Simulation summary

Formula; Case; Functional; Remark; ¹⁴N Fermi contact hyperfine constant [MHz]; ¹⁴N anisotropic hyperfine constant b (A∥ = a + 2b) [MHz]
aluminium nitride; Na-for-Al substitution, charge 0, spin 1, about Cs symmetry, nucleus: N with 3 Al at 1.82 to 1.84 Å and 1 Na at 2.20 Å, 3.55 Å from the atom with the most spin; r2SCAN on HSE06 geometries; in a test radical the isotropic part was over 25% off the all-electron value; 2.50; 2.29